Calculations on the initial uptake of MoO2Br2 with no inhibitor on disordered RuO2 layer on Ru(0001), with 3.8 OH per nm² (a model of ruthenium's native oxide) versus amorphous SiO2 with 4.1 OH per nm² (precursor at 10 Pa) with transition-state theory on rev-vdW-DF2//r2SCAN+rVV10 (no better than guessing on published processes) (remark: this method missed its lab check on sticking probabilities; first steps on ideal surfaces, not a film's selectivity; one patch of a glass that a learned potential made; the limits are for a further step that takes 1 s or no time; the slab has a lower form; this approach missed its lab check on selectivity) yield a lower bound of log10 of the oxidized-Ru-to-SiO<sub>2</sub> uptake-rate ratio at 250 °C of 3.3, a lower bound of log10 of the oxidized-Ru-to-SiO<sub>2</sub> uptake-rate ratio at 400 °C of 3.6, a lower bound of log10 of the oxidized-Ru-to-SiO<sub>2</sub> uptake-rate ratio at 550 °C of 3.5, an upper estimate of the log10 relative uptake rate, surface-oxidized Ru versus SiO<sub>2</sub>, at 250 °C of 6.5, an upper estimate of the log10 relative uptake rate, surface-oxidized Ru versus SiO<sub>2</sub>, at 400 °C of 6.0 and an upper estimate of the log10 relative uptake rate, surface-oxidized Ru versus SiO<sub>2</sub>, at 550 °C of 5.5.